According to r2SCAN+rVV10, the reaction CH3(g) + H* → CH4(g) (abstraction by a radical) at a surface N adatom on H-covered AlN(0001)-2×2 with N adatoms (1.00 nm² cell) has a ZPE(TS) − ZPE(separated reactants) of -0.02 eV and a zero-point energy correction to the reaction energy from the separated reactants to the separated products of 0.09 eV.
At the ωB97M-V/SMD//B3LYP-D4 level, the cleavage of the Si–O bond in the Hf silicate model cluster SiF3-OHf(OH)3 by aqueous HF (3 additional explicit water molecules, 1 M etchant, associative mechanism) (remark: this method missed its lab check; includes the metal's uptake of water; the metal may hold too few waters; forms with a further bridge, which can be much lower, were left out) shows a reactant complex (RC) electronic energy relative to infinitely separated reactants of -128.3 kJ/mol, an Eel(TS1, Si-F formation) − Eel(separated reactants) of -115.2 kJ/mol, an electronic energy of intermediate 1 (adduct) referenced to the infinitely separated reactants of -145.3 kJ/mol, a ΔE(TS2, 2 H transfers) relative to separated reactants of -94.6 kJ/mol, a ΔEel(separated reactants → adduct IM2) of -125.5 kJ/mol and a ΔE‡_elec (separated reactants → TS3, Si–O bond formation) of -109.4 kJ/mol.
At the HSE06 level, a-Al2O3/a-SiO2 interface with a nearby oxygen vacancy (z = 1.2 Å into amorphous Al2O3, with z = 0 at interface 1) (remark: one site in one model; shallow levels aren't counted; the defect moves or rebonds away from this site; includes a wider rearrangement of the stack; a lower structure may be missing) shows a stable charge state at the CBM of amorphous Al2O3 of -2 e.
At the ωB97M-V//ωB97X-D3(BJ) level, the gas-phase dissociation Co(CO)(NO)(thf)⁻ (in loosely held pieces) → Co(CO)(thf) + NO⁻ (thf: tetrahydrofuran) (remark: not checked against measurements; spin-contaminated) shows a dissociation energy D_0 of 2.34 eV.
According to optB88-vdW//rev-vdW-DF2, Ru(CH2CHCHCH2)(CO)3* → Ru(CO)3* + CH2CHCHCH2* on NH/Ru(0001) (NH precoverage = 7.5 nm⁻²) (1.59 nm² of surface per periodic cell) (remark: the same calculation in rev-vdW-DF2 missed its lab check on clean surfaces' barriers; the layer has a lower arrangement that the search missed; no saddle, and the path may rise further) has a peak energy of the proposed reaction pathway with respect to the gaseous reactant of -1.69 eV.
According to HSE06-D3(BJ)//r2SCAN+rVV10 with a ωB97M-V cluster correction, the etch step (*Ge)(*GeF)2GeF + HCl(g) → (*Ge)(*GeF)GeClF + *GeHF (HCl breaking the Ge-Ge chain bond) on Ge(110) surface with each topmost Ge atom bonded to one F atom (computational cell spanning 1.36 nm² in the surface plane) (remark: r2SCAN+rVV10 missed its lab check on barriers) has an activation energy Ea with respect to the adsorbed reactant state of 2.19 eV, a ΔETS vs. isolated reactants of 1.89 eV, an activation energy of the reverse reaction of 1.41 eV and an overall activation energy (maximum energy increase from any state to any subsequent state) of 2.19 eV.
At the r2SCAN+rVV10 level, a short-circuited Ru(0001)/HfO2(111)/Ru(0001) capacitor with a polar Pca2_1 film (6 cation planes thick, hcp Ru strained to fit the film, abrupt single-domain model, polarization counted from cubic fluorite, with 1 O added for each outermost cation at its top interface, polarized toward the top interface) (remark: not checked against measurements) shows a Pz(film center)/Pz(bulk) of 124 %.
At the r2SCAN+rVV10//rev-vdW-DF2 level, the surface step SiH3CH3* → CH3* + SiH3* on Si-terminated tetragonal MoSi2(112) with a preadsorbed O coverage of 12.1 nm⁻² (1.24 nm² of surface per periodic cell) (remark: the same calculation in rev-vdW-DF2 missed its lab check on clean surfaces' barriers; the layer has a lower arrangement that the search missed; the surface itself rearranges; may include a further rebuilding of the surface; only an estimate, as no saddle converged) shows a transition-state energy referenced to the vapour-phase reactant of 0.43 eV.
According to r2SCAN ΔSCF on r2SCAN+rVV10 geometries, a C atom (bonded to 2 H and 2 C) of intact adsorbed (3-aminopropyl)triethoxysilane on monoclinic ZrO2(-111) hydroxylated to 4.5 bridged OH groups/nm² (areal coverage of 0.75 per square nanometer) (remark: not checked against measurements; a bond of the surface opens) has a core-level C 1s binding-energy shift (relative to C bonded to 2 H and 2 C in gaseous APTES) of -0.04 eV, an initial-state part of the C 1s shift (relative to C bonded to 2 H and 2 C in gaseous APTES) of 0.86 eV and a final-state (screening) part of the C 1s shift (relative to C bonded to 2 H and 2 C in gaseous APTES) of -0.90 eV.
At the r2SCAN level, a Ga atom (with a share of the trapped electrons; neighbours O at 1.88, 1.89 and 2.01 Å; nearest metal In at 2.80 Å; 1.45 Å from the defect) at an O vacancy (charge 0; the missing O was bonded to 2 In, 1 Ga and 1 Zn; nearest metals Ga at 1.4 Å, In at 2.0 Å, In at 2.2 Å, Zn at 2.6 Å and Ga at 3.2 Å) in amorphous In-Ga-Zn-O (In:Ga:Zn = 3:1:1) (remark: a learned potential made the glass; it may ionize in a larger cell) shows a gain ΔNs in sphere-integrated s-state occupation, referenced to the same atom in the defect-free system of 0.12.
According to r2SCAN molecular dynamics, the recoil ejection of AlF from the surface of clean Al(111) surface after addition of 3.6 F/nm² (outward-normal kick to the whole AlF group, 3 Al-Al and 2 Al-F bonds to the surface, Al 1.57 Å below the highest atom, 0.83 nm² cell, 0 K, one trajectory, 5.645 eV recoil) has a height gain of the AlF after 223.54 fs of 3.52 Å.
According to PBEsol at r2SCAN's lattice, an As vacancy neighboring interstitial H in zinc-blende aluminium arsenide (F-43m, no. 216) (defect charge +2, point group C3v) has a defect bond length d_H-Al from a single-k-point calculation in the 64-site supercell of 1.693 Å.
According to r2SCAN with semicore states, an In atom (bonded to 5 O at 2.05 to 2.39 Å) in amorphous In-Ga-Zn-O (In:Ga:Zn = 2:1:2) (defect-free, melt-quenched sample 6) (remark: such values missed their lab check, which had only other elements; a learned potential made the glass) has a ¹¹⁵In quadrupolar coupling constant C_Q of 283 MHz.
At the rev-vdW-DF2 with HSE06 band edges level, interstitial Mn in BiSbTe3 (P2/m, no. 10) (ordered compound, μi set to the pure elements) (remark: an unsure finite-size correction; a lower state may be missing; not checked against measurements) shows an energy of defect formation with the Fermi level at the gap centre of 0.56 eV and a favoured charge state with the Fermi energy at the middle of the band gap of 2 e.
According to LDA, B3-type ZnO:Ga with cation-site occupancies of 4.17% Ga and 2.08% compensating vacancies (fully relaxed, single Zn45Ga2O48 SQS) (remark: not checked against measurements) has an energy relative to the wurtzite phase of 14.3 meV per formula unit.
According to HSE06, a Si atom occupying a Hf lattice site in o-hafnium(IV) oxide (Pca2_1, no. 29) (net magnetization 0 μB (q = 0), 1 μB (q = -1), metastable geometry for q = 0) has a charge-state transition level (0/−) referenced to the VBM of 4.95 eV and a charge-state transition level (0/−) under the CBM of 1.14 eV.